Computed values

A V_Ge× center in rutile germanium dioxide (24-atom simulation cell, -0.5% equibiaxial strain parallel to (001)) was studied in PBEsol+D3(BJ) (remark: doubtful: the moment doesn't fit the electron count, so bands are partly filled on this k-mesh), where its net magnetic moment of the simulation cell (spin only) equals 3.692 μ_B and its largest single-site spin moment (m_max) equals 0.375 μ_B. A V_Mg× center (site 3 of 4) in ordered Mg₀.₈Cd₀.₂Se in Cm (30-atom simulation cell) was studied in PBE, where its net magnetic moment of the simulation cell (spin only) equals 1.994 μ_B and its largest single-site spin moment (m_max) equals 0.265 μ_B. Within LDA, a V_Si× center in ordered Ge₀.₅Si₀.₅O₂ in P4̄2₁m (24-atom simulation cell) (remark: doubtful: the moment doesn't fit the electron count, so bands are partly filled on this k-mesh) is found to have a net magnetic moment of the simulation cell (spin only) of 3.088 μ_B and a largest single-site spin moment (m_max) of 0.461 μ_B. Within revTPSS, a N_S center (next to 3 Pt) in PtSnS₂Se₂ in P3m1 (1 out of 8) is found to have a net magnetic moment of the simulation cell (spin only) of 1 μ_B and a largest single-site spin moment (m_max) of 0.537 μ_B. Within PBE, a V_Sr× center in strontium titanate in R3m (35-atom simulation cell) (remark: doubtful) is found to have a net magnetic moment of the simulation cell (spin only) of 1.941 μ_B. Within PBE, a B_P× center (site 2 of 2) in boron phosphide in P6̄m2 (36-atom simulation cell) (remark: doubtful) is found to have a net magnetic moment of the simulation cell (spin only) of 0.148 μ_B and a largest single-site spin moment (m_max) of 0.015 μ_B. A Sb_Se center (site 2 of 4) in aluminum selenide in R3 (1 out of 24) was studied in TPSS, where its net magnetic moment of the simulation cell (spin only) equals 1 μ_B and its largest single-site spin moment (m_max) equals 0.073 μ_B. A Hᵢ× center in ordered Ge₀.₂₅Si₀.₇₅ in P3m1 (48-atom simulation cell) was studied in r2SCAN (remark: doubtful: the moment doesn't fit the electron count, so bands are partly filled on this k-mesh), where its net magnetic moment of the simulation cell (spin only) equals 0.553 μ_B and its largest single-site spin moment (m_max) equals 0.037 μ_B. A V_As× center in GaAlPAs in Pmm2 (32-atom simulation cell) was studied in r2SCAN, where its net magnetic moment of the simulation cell (spin only) equals 0.930 μ_B and its largest single-site spin moment (m_max) equals 0.058 μ_B. Within RPBE+D3(BJ), a Br_Se center in trigonal selenium (1 out of 27) (remark: doubtful) is found to have a net magnetic moment of the simulation cell (spin only) of 0.184 μ_B and a largest single-site spin moment (m_max) of 0.048 μ_B. A Se_F center in calcium fluoride in Fm3̄m (1 out of 16) was studied in r2SCAN+D3(BJ), where its net magnetic moment of the simulation cell (spin only) equals 1 μ_B and its largest single-site spin moment (m_max) equals 0.346 μ_B. A Cd_Al center (site 4 of 4) in ordered AlSe₀.₇₅S₀.₂₅ in P3m1 (1 out of 16) was studied in r2SCAN+D3(BJ), where its net magnetic moment of the simulation cell (spin only) equals 1 μ_B and its largest single-site spin moment (m_max) equals 0.063 μ_B. Within PBE, a neutral Co-on-Ta antisite in TaNbCo4 in F-43m (24-atom cell) (remark: doubtful) is found to have a net magnetic moment of the simulation cell (spin only) of 6.976 μ_B. Within PBE, a Hᵢ× center in TiZr₂HfO₈ in Cmm2 (24-atom simulation cell) (remark: doubtful) is found to have a net magnetic moment of the simulation cell (spin only) of 0.011 μ_B and a largest single-site spin moment (m_max) of 0.005 μ_B. C substituting for N (site 3 of 3) in InGa3Al2N6 in P-4m2 (16.7% C) was studied in r2SCAN+D4 (remark: doubtful), where its net magnetic moment of the simulation cell (spin only) equals 0.500 μ_B and its largest single-site spin moment (m_max) equals 0.244 μ_B. Within PBE, a Nb_Ti center (6-fold site) in ordered Hf₀.₅Ti₀.₅O₂ in Cm (x_Nb = 25%) is found to have a net magnetic moment of the simulation cell (spin only) of 1 μ_B and a largest single-site spin moment (m_max) of 0.299 μ_B.